According to r2SCAN meta-GGA, a free-standing 0.75 nm thick (110) film of CoSi2 (Fm-3m) (4 atomic layers, with 5 O atoms/nm² adsorbed in an ordered layer on the top face) has a relaxed interlayer spacing (layers 1 and 2 from the top) of 1.854 Å, a relaxed interlayer spacing (layers 2 and 3 from the top) of 1.896 Å and a relaxed interlayer spacing (layers 3 and 4 from the top) of 1.831 Å.

According to ωB97X-D3(BJ), gas-phase protolytic ligand exchange between TiBr4 and HN(CH3)2 forming Ti(N(CH3)2)Br3 and HBr has a reaction entropy at 298 K and 1 bar of -0.6 J/(mol K) and a zero-point contribution to the reaction enthalpy of -13.8 kJ/mol.

At the PBE0-D3(BJ)//ωB97X-D3(BJ) level, gaseous Mo(EtCp)(CO)2⁻ (singlet, anion of: dicarbonyl(ethylcyclopentadienyl)molybdenum) shows an electronic energy of the triplet relative to the singlet of 0.18 eV.

At the GGA-PBEsol level, wurtzite GaN ((0001) film at -1% biaxial strain, single domain) (remark: not checked against measurements) shows an elastic constant C11 of 361 GPa, an elastic constant C12 of 143 GPa, an elastic constant C13 of 97 GPa, an elastic constant C33 of 403 GPa and an elastic constant C44 of 90 GPa.

According to rev-vdW-DF2, CH3C(N)NC(CH2)CH2 adsorbed on Cu(111) has a net Bader charge on the adsorbate of -0.95 e, a work function change on adsorption (one adsorbate per 0.9 nm²) of -0.47 eV and a highest harmonic wavenumber of the adsorbate of 3078 cm-1.

At the RPBE ΔSCF on r2SCAN+rVV10 geometries level, a surface Ru atom (bonded to 9 Ru, and to Ni of the adsorbate; level with the adsorbate-free surface's top heavy atom) beside the adsorbed product of the step Ni(CO)4 → Ni(CO)3* + CO* on uncovered (0001) face of ruthenium (coverage 0.99 per nm²) (remark: its lab check passed, but had no case like this; the product may have lower forms) shows a core-level Ru 3d5/2 binding energy (from the Fermi level, calibrated to one measured line) of 279.77 eV and a core-level Ru 3d5/2 binding-energy shift (relative to the substrate's own line) of -0.23 eV.

At the PBE0-D3(BJ) on r2SCAN+rVV10 geometries level, the reaction Si-O + HCl → Si-Cl + H-O of one molecule with one Si-O bond in phosphosilicate glass (PSG) with P:Si = 1:8 (Si32P4O74 model) (at one 1.62 Å bond picked as typical, with the attacked Si bonded to 4 O, and the leaving O to 2 Si at an angle of 141° to the bond) (remark: barely checked against measurements; the glass is a bond-switching model; other bonds change too; probably about 0.2 eV too low, to judge by coupled cluster on molecules; the highest of 2 saddles) shows a transition-state energy (relative to the free gas and the empty glass) of 1.64 eV and an activation barrier (from the molecule's lowest state beside the bond) of 1.49 eV.

According to r2SCAN+rVV10//rev-vdW-DF2, the reaction Si3H8* → SiH3SiH2* + SiH3* on Si-terminated C54-TiSi2(111) precovered with 10.3 Cl per nm² (1.36 nm² cell) (remark: the same calculation in rev-vdW-DF2 missed its lab check on clean surfaces' barriers; the layer has a lower arrangement that the search missed; the saddle has no imaginary mode on a rigid slab; the surface itself rearranges; counts from the reactant's rearranged layer; the top may be too high, as its layer is in a higher form than the reactant's; may include a further rebuilding of the surface) has an energy of the transition state relative to the gas-phase reactant of 2.31 eV.